DFT results

- ZnCrAlS₄ in Imma, No. 74, point defect Si_Al, 1 in 4: r2SCAN+rVV10 (remark: doubtful: the moment doesn't fit the electron count, so bands are partly filled on this k-mesh) net spin magnetization integrated over the cell 11.11 μ_B, maximum site-projected spin moment 2.760 μ_B
- NaICl2 in R-3m, neutral Cl vacancy, 28-atom cell: WC (remark: doubtful: the moment doesn't fit the electron count, so bands are partly filled on this k-mesh) net spin magnetization integrated over the cell 0.611 μ_B, maximum site-projected spin moment 0.082 μ_B
- Y₃Sc₂In₃N₈ in C2/m, No. 12, neutral point defect V_In (site 1 of 2), 32-atom cell: vdW-DF-C09 (remark: doubtful: the moment doesn't fit the electron count, so bands are partly filled on this k-mesh) net spin magnetization integrated over the cell 2.014 μ_B, maximum site-projected spin moment 0.312 μ_B
- hexagonal YH₃O₃, point defect Ba_Y, 1 in 4: PBEsol (remark: doubtful: the moment doesn't fit the electron count, so bands are partly filled on this k-mesh) net spin magnetization integrated over the cell 0.709 μ_B, maximum site-projected spin moment 0.029 μ_B
- Cd2HgZn2S5 in Cm, neutral Zn vacancy (site 1 of 2), 30-atom cell: r2SCAN+rVV10 (remark: doubtful: the moment doesn't fit the electron count, so bands are partly filled on this k-mesh) net spin magnetization integrated over the cell 0.709 μ_B, maximum site-projected spin moment 0.088 μ_B
- InAl₂BN₄ in P4̄2m, No. 111, point defect Ti_In, 1 in 8: r2SCAN+D3(BJ)-ATM net spin magnetization integrated over the cell 0.926 μ_B, maximum site-projected spin moment 0.047 μ_B
- CrZnSF₅ in P1, No. 1, neutral point defect V_F (site 8 of 10), 32-atom cell: HSE06 net spin magnetization integrated over the cell 13 μ_B, maximum site-projected spin moment 2.599 μ_B
- In₄NAs₃ in P2₁, No. 4, point defect Fe_In (site 2 of 4), 1 in 16: PBEsol (remark: doubtful: the moment doesn't fit the electron count, so bands are partly filled on this k-mesh) net spin magnetization integrated over the cell 2.884 μ_B, maximum site-projected spin moment 2.536 μ_B
- Mo₂VSe₂Te₄ in P3m1, No. 156, neutral point defect v_Se (site 2 of 2), 36-atom cell: r2SCAN+rVV10 net spin magnetization integrated over the cell 4.03 μ_B, maximum site-projected spin moment 1.280 μ_B
- Na₂BeS₂ in C2/c, No. 15, point defect P_S, 1 in 12: PBEsol (remark: doubtful: it relaxed to a cell whose proportions differ from the given one's by over 8%) net spin magnetization integrated over the cell 1.002 μ_B, maximum site-projected spin moment 0.295 μ_B
- As₂SSe₂ in C2/m, No. 12, point defect Cl_Se (3-fold site), 1 in 12: r2SCAN+D3(BJ) net spin magnetization integrated over the cell 1 μ_B, maximum site-projected spin moment 0.177 μ_B
- ZrFe₂Si in Fm3̄m, No. 225, point defect Bi_Si, 1 in 8: r²SCAN (remark: doubtful) net spin magnetization integrated over the cell 1 μ_B, maximum site-projected spin moment 0.325 μ_B
- Co₇Si in Fm3̄m, No. 225, point defect Sb_Si, 1 in 4: HSE06 (remark: doubtful) net spin magnetization integrated over the cell 45.87 μ_B
- KTaO3 in Cmmm, neutral Ta vacancy, 40-atom cell: r²SCAN net spin magnetization integrated over the cell 1 μ_B, maximum site-projected spin moment 0.316 μ_B
- In2Al4As5Sb in P3m1, Sn substituting for Al (site 2 of 4), 1 in 16: HSE06 (remark: doubtful) net spin magnetization integrated over the cell 0.000 μ_B, maximum site-projected spin moment 0.000 μ_B
- Tl2Pb2Se3 in P-1, In substituting for Pb, 1 in 8: PBEsol (remark: doubtful: the moment doesn't fit the electron count, so bands are partly filled on this k-mesh) net spin magnetization integrated over the cell 0.776 μ_B, maximum site-projected spin moment 0.126 μ_B
- AlSb, point defect Ni_Al, 1 in 27: r²SCAN (remark: doubtful: the moment doesn't fit the electron count, so bands are partly filled on this k-mesh) net spin magnetization integrated over the cell 1.25 μ_B, maximum site-projected spin moment 0.723 μ_B
- BaRuSbO₆ in P312, No. 149, neutral point defect Baᵢ, 27-atom cell: BLYP net spin magnetization integrated over the cell 7 μ_B, maximum site-projected spin moment 1.675 μ_B
- Sn3ZnO4 in Amm2, Ga substituting for Zn (site 1 of 2), 1 in 4: rVV10 net spin magnetization integrated over the cell 1 μ_B, maximum site-projected spin moment 0.145 μ_B
- CaSeO₃ in P2₁/c, No. 14, point defect P_O (site 2 of 3), 1 in 24: r2SCAN+rVV10 net spin magnetization integrated over the cell 1 μ_B, maximum site-projected spin moment 0.397 μ_B
- ordered Cs₀.₆Li₀.₄Br in Imm2, No. 44, neutral point defect V_Cs (site 2 of 2), 30-atom cell: r2SCAN+D4 (remark: doubtful: the moment doesn't fit the electron count, so bands are partly filled on this k-mesh) net spin magnetization integrated over the cell 0.667 μ_B, maximum site-projected spin moment 0.112 μ_B
- ordered In₀.₅Al₀.₅Cl₃, point defect Se_Cl in a sheet, 1 in 24: TM net spin magnetization integrated over the cell 1 μ_B, maximum site-projected spin moment 0.538 μ_B
- Cs₂RuCl₂Br₄ in I4/mmm, No. 139, neutral point defect Hᵢ, 36-atom cell: HSE06 net spin magnetization integrated over the cell 7 μ_B, maximum site-projected spin moment 1.648 μ_B
- AgCoF₄ in P2/m, No. 10, point defect Rh_Co, 1 in 4: PBEsol net spin magnetization integrated over the cell 4.081 μ_B, maximum site-projected spin moment 2.897 μ_B